First-principles data

Q: What does r2SCAN+rVV10 give for a loss peak (mostly the C-H stretch of CH3 bonded to C; the higher in wavenumber of 2 such) in the infrared difference spectrum (after less before, reacting groups only, field normal to the surface, 20 cm-1 line width) of the step Et* + H* → C2H6 (earlier: C2H6 dissociates at a bond to H) on clean Mo(110) surface (A_cell = 1.1 nm²) (remark: not checked against measurements; the product may have lower forms)?
A: The loss of infrared intensity per cell, expressed as that of a single line of equal height is 6.6 km/mol.

Task: estimate the transition-state theory on r2SCAN+rVV10 result for one Se atom on free-standing graphene with a divacancy rebuilt as three pentagons and three heptagons (remark: not checked against measurements; bonds of the sheet break open; the atom probably desorbs more easily than it passes; rough, by a factor of ten or more; no tunnelling).
Answer: log10 k (k in s⁻¹) for crossing the sheet's penetration barrier at 25 °C, starting from the landing site -67.4, log10 of the frequency factor in s⁻¹ for through-sheet crossing from the as-landed state at 25 °C 11.2, log10 k (k in s⁻¹) for crossing the sheet's penetration barrier at 400 °C, starting from the landing site -23.5 and log10 of the frequency factor in s⁻¹ for through-sheet crossing from the as-landed state at 400 °C 11.3

Task: estimate the rev-vdW-DF2 result for an ordered monolayer of the thiol C11H24S (R-SH → RS* + H*, R = undecyl, H* on a surface anion) on adsorbate-free rutile-type SnO2(110) (3.11 molecules/nm², 2 per cell) (remark: sensitive to the slab's thickness).
Answer: tail gauche bond count 0 per cell, average number of bonds to the surface 1 per molecule and average S(molecule)–Sn(surface) bond distance 2.51 Å

Q: What does HSE06 hybrid DFT give for interstitial H near the interfaces of the Hf0.5Zr0.5O2/SiO2 stack on Si(001) (0.7 Å into the amorphous SiO2 from interface 2, the first interface of SiO2 with Hf0.5Zr0.5O2, bonded to 1 O at charge +1, bonded to 1 Hf + 1 Zr at charge -1) (remark: one site in one model)?
A: The spin-only total magnetic moment of the supercell, charge state +1 is 0.00 μB, the shortest bond length of the H atom, to O, charge state +1 is 0.967 Å and the IAO atomic charge of H for the defect in charge state +1 is 0.43 e.